First-principles data

* bixbyite indium oxide, Br incorporated on the O sublattice (BrO), charge +2, spin 1/2, about C1 symmetry, nucleus: In with 4 O at 2.05 to 2.13 Å and 1 Br at 2.48 Å, 2.54 Å from the atom with the most spin: PBEsol on HSE06 geometries CQ(¹¹⁵In) 339 MHz, Voronoi atomic spin population ρ 0.000 electrons